First-principles data

In3Ga2AlSb6 (P-4m2), Cd substituting for Ga, 1 in 4 by r²SCAN → lattice constant a 4.487 Å, cell length c 19.32 Å, ⟨d⟩ from the doped site to its 4 NNs 2.802 Å, volume change per atom 1.223 %
FePt2Cu (Pmmm) by GGA-PBEsol → lattice constant a 3.562 Å, cell length b 3.869 Å, cell length c 3.890 Å
lithium indium diselenide (LiInSe$_{2}$) (No. 141) by GGA-PBEsol → lattice constant a 5.571 Å, cell length c 11.06 Å, ρ 5.410 g/cm^3, average nearest-neighbor distance 2.687 Å, average distance between In and its 6 nearest neighbours 2.743 Å [lab value: LiInSe2 (orthorhombic, Pna21): density = 4.47 g/cm³]
Si$_{11}$C (No. 156), point defect As$_\text{Si}$ (site 4 of 11), 9.09% As doping by r²SCAN → lattice constant a 3.736 Å, cell length c 18.62 Å, ⟨d⟩ from the doped site to its 4 NNs 2.395 Å, volume change per atom 1.301 %